formula & symmetry & system & theory & remark & ΔE$_{sub}$ [eV] \\
\hline
As2Te3 & P-1 & Si substituting for As, 1 in 18 & MACE-MPA-0+D3(BJ) (machine-learned potential) & - & 0.2 \\
Cd4STe3 & Pmm2 & Ga substituting for Cd (next to 4 Te), 1 in 16 & PET-OMat-S+D3(BJ) (machine-learned potential) & - & 0.3 \\
2H-ScCuO2 & P63/mmc & Ca substituting for Sc, 1 in 8 & r²SCAN+D3(BJ) & - & 3.0 \\
NbRuCu & I4mm & Hf dopant on a Nb site ($\mathrm{Hf_{Nb}}$), 1 of 9 replaced & DFT (r2SCAN) & - & -0.8 \\
MgLaCuGa & F$\bar{4}$3m & In dopant on a Mg site ($\mathrm{In_{Mg}}$), 1 of 8 replaced & DFT (PBEsol) & - & -0.2 \\
As2Se5 & Fdd2 & P substituting for Se (next to 1 As and 1 Se), 1 in 20 & DFT (r2SCAN) & - & 1.1 \\
V$_3$B$_2$ & P4/mbm & Sb dopant on a vanadium site ($\mathrm{Sb_{V}}$) (12-fold site), 1 of 18 replaced & SOGGA & doubtful: it includes the strain energy of another functional's geometry & 2.5 \\
Ti$_2$V$_2$GeSi & P4mm & Hf dopant on a vanadium site ($\mathrm{Hf_{V}}$), 1 of 8 replaced & r²SCAN+SOC & - & 0.9 \\